Simulation summary

* anti-rutile Ti2N(001), 4.5 Å film: r2SCAN calculated band gap 0.00 eV
* Fe6AlIn3Si6 (P1, No. 1): PBE0 calculated band gap 1.52 eV
* CdTa2O6 (C2/m, No. 12): MS-PBEl calculated band gap 4.06 eV
* Sc2Zr2N3, slab model of the (001) surface, about 11 Å thick (on the ordered crystal's own axes): mBEEF calculated band gap 0.00 eV
* beta-SrCN2(11-20) (R-3m, No. 166), 7.9 Å film: HSE06 calculated band gap 3.53 eV
* In2Al2PSb3 (Cmm2, No. 35): HSE12 calculated band gap 1.10 eV
* CuAl4(10-11) (R-3m, No. 166), 7.3 Å film: r2SCAN calculated band gap 0.00 eV
* HfTaSi2C4 (P3m1, No. 156): HSE06 calculated band gap 0.00 eV
* CrIrAl2 (Fm-3m, No. 225): r2SCAN calculated band gap 0.00 eV
* CaPS3 (R-3, No. 148): HISS calculated band gap 4.36 eV
* Nb8Fe(001) (Fmmm, No. 69), 20.5 Å film: N12 calculated band gap 0.00 eV
* ordered In0.75Ga0.25Te (Cm, No. 8): B3LYP calculated band gap 1.14 eV
* KLiSe (P4/nmm, No. 129): LDA calculated band gap 2.68 eV
* NiCu5Al6 (Cmmm), (010) surface, 18.5 Å film: r2SCAN calculated band gap 0.00 eV
* Cu2ZrSSeTe (C2/m), (001) surface, 21.1 Å film: HSEsol calculated band gap 0.95 eV
* Cs5AuBr4(100) (I4/mmm, No. 139), 10.2 Å film: HSE06 calculated band gap 3.22 eV